Calculated properties

At the ωB97M-V/SMD//B3LYP-D4 level, the first transition state in the aqueous cleavage of the Si-N bond of Si(OH)3-NHSiH3 (a cluster model of silicon nitride) by HF with acetic acid (3 further explicit waters, etchant at 1 mol/L, its parts already together, associative path; at this point: Si-F forms) shows a Si-N Wiberg bond order (bond to the leaving group) of 0.55, an intrinsic atomic orbital charge on the central Si of 1.89 e, an intrinsic atomic orbital charge on the leaving N of -0.96 e and a Si-F Wiberg bond order (forming bond) of 0.12.
According to DFT (PBEsol), a free-standing 1.2 nm thick (111) film of cobalt in Fm-3m (6 atomic layers, 300 K, current along [1-21]) (remark: not checked against measurements) has a ballistic conductance per width (Fermi level shifted by -0.2 eV) of 18.9 G₀/nm, a ballistic conductance per width (Fermi level shifted by -0.1 eV) of 16.8 G₀/nm, a ballistic conductance per width (Fermi level shifted by +0.1 eV) of 20.3 G₀/nm and a ballistic conductance per width (Fermi level shifted by +0.2 eV) of 21.2 G₀/nm.
According to rev-vdW-DF2, CHCC adsorbed on Ru(10-15) has a shortest bond from adsorbate C to surface Ru of 1.98 Å, a longest C-C bond length within the adsorbate of 1.35 Å and a C-H bond length within the adsorbate of 1.09 Å.
According to r2SCAN+rVV10, AlN (wurtzite), Li content 2.08% and Ti content 4.17% of cation sites (stress-free, one quasi-random Al45Ti2LiN48 cell) has a mean Born effective charge of Al (perpendicular to c) of 2.56 e, a mean Born effective charge of Al (along c) of 2.72 e, a mean Born effective charge of Ti (perpendicular to c) of 3.25 e, a mean Born effective charge of Ti (along c) of 3.67 e, a mean Born effective charge of Li (perpendicular to c) of 0.90 e and a mean Born effective charge of Li (along c) of 0.98 e.
At the HSE06 on r2SCAN geometries level, an O atom (bonded to 1 In, 1 Ga and 1 Zn; 3.00 Å from the defect) at an O vacancy (charge +2; the missing O was bonded to 1 In, 1 Ga and 2 Zn; nearest metals In at 2.3 Å, Zn at 2.4 Å, Zn at 2.5 Å, Ga at 2.8 Å and Zn at 3.4 Å) in InGaZnO4 in a low-density amorphous state at 5.24 g/cm³ (remark: such values missed their lab check; a learned potential made the glass) shows a quadrupole coupling C_Q of ¹⁷O of 5.73 MHz.
At the ωB97M-V/SMD//B3LYP-D4 level, the second transition state in the aqueous cleavage of the P-O bond of [PH(O)2-OCH2CH3]⁻ by OH⁻ (3 further explicit waters, etchant at 1 mol/L, associative path; at this point: P-O breaks and H transfer) (remark: continuum solvation is poor at so high a charge) shows a P-O Wiberg bond order (bond to the leaving group) of 0.30, an intrinsic atomic orbital charge on the central P of 1.90 e and an intrinsic atomic orbital charge on the leaving O of -0.77 e.
At the r2SCAN + Boltzmann transport with a constant relaxation time level, Pd5Ga3 in Pbam (r2SCAN structure, axes c < a < b) (remark: this method missed its lab check on Hall coefficients for a constant mean free path; a component's sign depends on the scattering that is assumed) shows an ordinary weak-field Hall coefficient at 295 K (negative if electron-like) (field along a) of 0.447 ×10⁻¹⁰ m³/C, an ordinary weak-field Hall coefficient at 295 K (negative if electron-like) (field along b) of 0.824 ×10⁻¹⁰ m³/C, an ordinary weak-field Hall coefficient at 295 K (negative if electron-like) (field along c) of -1.56 ×10⁻¹⁰ m³/C and an ordinary weak-field Hall coefficient at 295 K (negative if electron-like) (averaged over directions) of -0.095 ×10⁻¹⁰ m³/C.
According to BEEF-vdW on rev-vdW-DF2 geometries, an ordered monolayer of the thiol C4H10S (R-SH → RS* + ½ H2, R = butyl) on clean Ni(111) single-crystal surface (remark: this kind of calculation missed its lab check) has a packing density with the lowest energy per molecule (out of 3.85, 4.81 and 5.5) of 4.81 molecules/nm².
According to ωB97M-V//ωB97X-D3(BJ), gaseous Ru(CO)2(PH3) (name: dicarbonyl(phosphine)ruthenium) (remark: not checked against measurements) has a vertical ionization energy of 6.81 eV, a vertical electron affinity of 0.83 eV, an adiabatic electron affinity of 1.09 eV and an anion vertical detachment energy of 1.60 eV.
According to optB88-vdW//rev-vdW-DF2, WOBr(ads) → WO(ads) + Br(ads) on the W(110) surface (remark: this method puts whole depositions too far uphill) has a reaction energy (each species adsorbed separately) of 0.51 eV.
At the DFT (r2SCAN) level, the Ge–vacancy complex (Ge_Si–V_Si) in beta-silicon nitride (charge -2, on the N site with 3 Si at 1.73 Å) (remark: such values missed their lab check) shows an initial-state N 1s binding-energy shift from the perfect crystal (one atom 1.3 Å from the defect's centre) of 0.40 eV, an initial-state N 1s binding-energy shift from the perfect crystal (one atom 2.2 Å from the defect's centre) of -0.68 eV, an initial-state Si 2p binding-energy shift from the perfect crystal (one atom 2.3 Å from the defect's centre) of -0.60 eV, an initial-state N 1s binding-energy shift from the perfect crystal (mean over 2 atoms 2.6 Å from the defect's centre) of -0.90 eV, an initial-state N 1s binding-energy shift from the perfect crystal (one atom 2.7 Å from the defect's centre) of 0.65 eV and an initial-state N 1s binding-energy shift from the perfect crystal (mean over 2 atoms 2.9 Å from the defect's centre) of -3.36 eV.
At the HSE06-D3(BJ)//r2SCAN+rVV10 level, the reaction Al(OCH3)2* + F* → Al vacancy + AlF(OCH3)2(g) at a top Al atom (originally bonded to 3 F and 3 O) on fluorinated alpha-Al2O3(0001), 10.2 F/nm² (in a rebuilt form of the surface, 1.37 nm² cell) (remark: not checked against measurements; the starting site has a lower form; the surface has many rebuilt forms, and lower ones may exist) shows a desorption energy of the etch product of 6.31 eV.